PBEsol on HSE06 geometries run on ordered Hf0.5Zr0.5O2 (Pc, no. 7), defect pair of titanium substituting for hafnium and fluorine substituting for oxygen, polar orthorhombic phase, Hf and Zr in alternate (001) planes, charge -1, spin 1, on the O site with 2 Hf and 1 Zr at a mean 2.11 Å, about C1 symmetry, nucleus: O with 2 Zr at 2.09 to 2.21 Å, 1 Hf at 2.13 Å and 1 Ti at 2.22 Å, 2.22 Å from the atom with the most spin finished: ¹⁷O isotropic hyperfine coupling constant = 1.51 MHz, ¹⁷O anisotropic hfi parameter (A∥ − a)/2 = -1.30 MHz, electric quadrupole interaction constant eQV_zz/h of O-17 = -1.14 MHz, spin density integrated over the atom's Voronoi cell = 0.041 electrons
PBEsol on HSE06 geometries run on alpha-Al2O3 (R-3c, no. 167), nickel substituting for aluminum, charge -2, spin 1/2, about C1 symmetry, nucleus: O with 3 Al at 1.78 to 1.87 Å, 2.37 Å from the atom with the most spin finished: ¹⁷O isotropic hyperfine coupling constant = -4.87 MHz, ¹⁷O anisotropic hfi parameter (A∥ − a)/2 = -2.31 MHz, electric quadrupole interaction constant eQV_zz/h of O-17 = 2.73 MHz, spin density integrated over the atom's Voronoi cell = 0.009 electrons
r²SCAN on HSE06 geometries run on rutile SnO2 (P42/mnm), Ni on Sn's site, charge -2, spin 1, about D2h symmetry, nucleus: O with 2 Sn at 1.99 to 2.01 Å and 1 Ni at 2.09 Å, 2.09 Å from the atom with the most spin, mean of 4 alike (remark: in a test radical the isotropic part was over 25% off the all-electron value) finished: ¹⁷O isotropic hyperfine coupling constant = -24.2 MHz, ¹⁷O anisotropic hfi parameter (A∥ − a)/2 = -4.17 MHz
HSE06 run on C-type Y2O3, defect pair of the yttrium vacancy and nitrogen substituting for oxygen, charge +1, spin 1/2, on the Y site with 6 O at a mean 2.28 Å, about C1 symmetry, nucleus: O with 1 N at 1.36 Å and 3 Y at 2.43 to 2.74 Å, 1.36 Å from the atom with the most spin, mean of 2 alike finished: ¹⁷O isotropic hyperfine coupling constant = -16.6 MHz, ¹⁷O anisotropic hfi parameter (A∥ − a)/2 = -26.6 MHz, electric quadrupole interaction constant eQV_zz/h of O-17 = -11.7 MHz, EFG asymmetry parameter η = 0.27, spin density integrated over the atom's Voronoi cell = 0.148 electrons, PAW-sphere s spin population of the atom = 0.003 electrons
HSE06 run on m-HfO2, defect pair of zirconium substituting for hafnium and lutetium substituting for hafnium, charge +1, spin 1, about C1 symmetry, nucleus: O with 3 Hf at 2.04 to 2.17 Å, 2.61 Å from the atom with the most spin finished: ¹⁷O isotropic hyperfine coupling constant = -8.66 MHz, ¹⁷O anisotropic hfi parameter (A∥ − a)/2 = -9.22 MHz, electric quadrupole interaction constant eQV_zz/h of O-17 = -1.91 MHz, EFG asymmetry parameter η = 0.51, spin density integrated over the atom's Voronoi cell = 0.108 electrons, PAW-sphere s spin population of the atom = 0.003 electrons
HSE06 run on wurtzite ZnO (P63mc), Ag on Zn's site next to Li on Zn's site, charge -1, spin 1/2, about Cs symmetry, nucleus: O with 1 Li at 1.92 Å and 3 Zn at 1.93 Å, 4.6 Å from the atom with the most spin finished: ¹⁷O isotropic hyperfine coupling constant = -1.55 MHz, ¹⁷O anisotropic hfi parameter (A∥ − a)/2 = -1.43 MHz, electric quadrupole interaction constant eQV_zz/h of O-17 = 3.09 MHz, EFG asymmetry parameter η = 0.05, spin density integrated over the atom's Voronoi cell = 0.007 electrons, l = 1 component of the spin population in the atom's PAW sphere = 0.007 electrons
r²SCAN on HSE06 geometries run on monoclinic ZrO2, defect pair of carbon substituting for oxygen and aluminum substituting for zirconium, charge +2, spin 1/2, on the O site with 3 Zr at a mean 2.09 Å, about C1 symmetry, nucleus: O with 1 C at 1.34 Å and 2 Zr at 2.10 to 2.36 Å, 1.34 Å from the atom with the most spin (remark: in a test radical the isotropic part was over 25% off the all-electron value) finished: ¹⁷O isotropic hyperfine coupling constant = -19.3 MHz, ¹⁷O anisotropic hfi parameter (A∥ − a)/2 = -17.4 MHz
r²SCAN on HSE06 geometries run on hafnon (HfSiO4), cobalt substituting for hafnium, charge -3, spin 1, about C2v symmetry, nucleus: O with 1 Si at 1.59 Å, 1 Hf at 2.11 Å and 1 Co at 2.27 Å, 2.27 Å from the atom with the most spin, mean of 2 alike (remark: in a test radical the isotropic part was over 25% off the all-electron value) finished: ¹⁷O isotropic hyperfine coupling constant = -12.3 MHz, ¹⁷O anisotropic hfi parameter (A∥ − a)/2 = -1.34 MHz
HSE06 run on periclase (MgO), defect pair of titanium substituting for magnesium and scandium substituting for magnesium, charge 0, spin 3/2, about C2v symmetry, nucleus: O with 6 Mg at 2.08 to 2.11 Å, 4.7 Å from the atom with the most spin, mean of 2 alike finished: ¹⁷O isotropic hyperfine coupling constant = -0.54 MHz, ¹⁷O anisotropic hfi parameter (A∥ − a)/2 = -0.12 MHz, electric quadrupole interaction constant eQV_zz/h of O-17 = 0.45 MHz, EFG asymmetry parameter η = 0.13, spin density integrated over the atom's Voronoi cell = 0.001 electrons
DD-PBE0 on HSE06 geometries run on rutile GeO2, vanadium substituting for germanium, charge -1, spin 1, about D2h symmetry, nucleus: O with 2 Ge at 1.84 Å and 1 V at 1.97 Å, 1.97 Å from the atom with the most spin, mean of 2 alike finished: ¹⁷O isotropic hyperfine coupling constant = 4.52 MHz, ¹⁷O anisotropic hfi parameter (A∥ − a)/2 = 0.79 MHz, electric quadrupole interaction constant eQV_zz/h of O-17 = 6.26 MHz, spin density integrated over the atom's Voronoi cell = 0.005 electrons
HSE06 run on β-Ga2O3 (C2/m, no. 12), defect pair of germanium substituting for gallium and iron substituting for gallium, charge 0, spin 2, on the Ga site with 4 O at a mean 1.84 Å and the Ga site with 6 O at a mean 2.00 Å, about C1 symmetry, nucleus: O with 3 Ga at 1.84 to 2.02 Å and 1 Fe at 2.19 Å, 2.19 Å from the atom with the most spin finished: ¹⁷O isotropic hyperfine coupling constant = -9.86 MHz, ¹⁷O anisotropic hfi parameter (A∥ − a)/2 = -1.89 MHz, spin density integrated over the atom's Voronoi cell = 0.035 electrons, PAW-sphere s spin population of the atom = 0.004 electrons, l = 1 component of the spin population in the atom's PAW sphere = 0.023 electrons
PBEsol on HSE06 geometries run on anatase TiO2 (I41/amd), Co on Ti's site, charge -1, spin 2, about Cs symmetry, nucleus: O with 2 Ti at 1.92 to 1.93 Å and 1 Co at 1.96 Å, 1.96 Å from the atom with the most spin finished: ¹⁷O isotropic hyperfine coupling constant = -13.5 MHz, ¹⁷O anisotropic hfi parameter (A∥ − a)/2 = -3.37 MHz, electric quadrupole interaction constant eQV_zz/h of O-17 = 0.58 MHz, spin density integrated over the atom's Voronoi cell = 0.210 electrons
r²SCAN on HSE06 geometries run on alpha-quartz SiO2 (P3_221, no. 154), defect pair of interstitial fluorine and sulfur substituting for oxygen, charge 0, spin 1/2, about C1 symmetry, nucleus: O with 2 Si at 1.61 to 1.62 Å, 2.89 Å from the atom with the most spin (remark: in a test radical the isotropic part was over 25% off the all-electron value) finished: ¹⁷O isotropic hyperfine coupling constant = -11.3 MHz, ¹⁷O anisotropic hfi parameter (A∥ − a)/2 = -6.43 MHz